Calculated properties

PdGa5 intermetallic (space group No. 140) by r2SCAN → net magnetic moment μ 0.0 Bohr magnetons per atom
Hg8Zn3CoSe12 (mercury zinc cobalt selenide) (space group No. 1) by r²SCAN+rVV10 → enthalpy of formation -0.4 eV per atom
Zr2AgCd (space group P4/mmm) by r2SCAN → largest atom-resolved magnetic moment 0.52 Bohr magnetons, Js 0.00 T, modulus of the electron spin polarization P(EF) 0.00 %, energy of the lowest non-ferromagnetic order relative to the ferromagnetic state -4 meV per magnetic atom
BiAl(BO3)2 (space group No. 5) by HSE06 → enthalpy of formation -2.4 eV per atom
HP3-silicon disulfide by RPA on RPBE's orbitals, for r²SCAN's lowest face → surface energy in the random phase approximation 0.74 J m-2
Zr6N (zirconium nitride) (space group No. 164) by r2SCAN → shear elastic modulus 50 GPa, modulus of elasticity 131 GPa
Bi2AsTe (space group R-3m), (11-20) surface by r²SCAN+rVV10 → WF 4.1 eV
MnIn31O32 (manganese indium oxide) (space group No. 107) by HSEsol (remark: the magnetic order is undecided) → net magnetic moment μ 0.1 Bohr magnetons per atom
Sc2MnOs3 intermetallic (space group No. 194) by r2SCAN → bulk modulus 199 GPa
Ni6GeO8 (space group No. 225), (210) surface plane by r²SCAN+U → γ_surf 1.7 J m-2
hexagonal Laves phase YRu2 by r²SCAN+rVV10 → enthalpy of formation -0.3 eV per atom
BiScSe3 (bismuth scandium selenide) (space group No. 11) by HSE06 → calculated min. direct gap 1.84 eV, calculated energy gap including spin-orbit interaction 0.91 eV
Al3BC (space group P63/mmc), (10-10) surface by r2SCAN → E_vac − E_VBM 3.9 eV
calcite-type indium orthoborate by r²SCAN, quasi-harmonic to first order → αc (300 K, r²SCAN) 12.3 ppm/°C
Mn3Fe3Ga2 (space group P-4m2), (113) surface by r2SCAN → γ_surf 1.8 J m-2
BaLa17Sc6O36 (barium lanthanum scandium oxide) (space group No. 1) by r2SCAN (remark: the magnetic order is undecided) → largest atom-resolved magnetic moment 0.11 Bohr magnetons, Js 0.01 T, modulus of the electron spin polarization P(EF) 58 %
rock-salt manganese monoxide (space group No. 225), (100) surface plane by r²SCAN+U → H2O adsorption energy (ΔE_ads) at a cationic metal or metalloid center -0.53 eV, CO adsorption energy (ΔE_ads) at a cationic metal or metalloid center -0.26 eV, ΔΔE_ads(CO − H2O) at a metal/metalloid ion site 0.27 eV
BaCu8P4 (barium copper phosphide) (space group No. 87), point defect O_i by r2SCAN → binding energy of an extra oxygen atom to the host lattice 1.87 eV, relaxation volume of one O interstitial 11.0 Å3, change in total cell magnetisation on addition of one oxygen atom 0.00 Bohr magnetons
Ba2Ag3In2 intermetallic (space group No. 63) by r2SCAN → calculated band-gap energy 0.0 eV
zirconium monobromide (space group No. 166) by r²SCAN+D4 → enthalpy of formation -1.2 eV per atom
VMnB3 (space group Cmcm) by r2SCAN → bulk modulus 264 GPa
Bi3TeSe6 (space group No. 11), (10-2) surface plane by r²SCAN+rVV10 → WF 4.7 eV
Ba3SeO6 (space group C2/m), (111) surface by r2SCAN → E_vac − E_VBM 5.3 eV
Ta3NbV4O20 (tantalum niobium vanadium oxide) (space group No. 6) by r2SCAN → enthalpy of formation -2.8 eV per atom